Simulation summary

trigonal Y2Ge2Te5 (space group P3m1) (P3m1 ordering, 36% unlike pairs) was studied in r2SCAN+rVV10 (remark: doubtful: it includes the strain energy of another functional's geometry), where its relative energy vs. the P-3m1 ordering with 29% heteroatomic pairs equals 12.52 meV atom⁻¹. trigonal Hg2Sb2Te5 (space group P3m1) (P3m1 ordering, 43% unlike pairs) was studied in PET-MAD-S 1.6 (machine-learned potential), where its relative energy vs. the P-3m1 ordering with 29% heteroatomic pairs equals 19.47 meV atom⁻¹.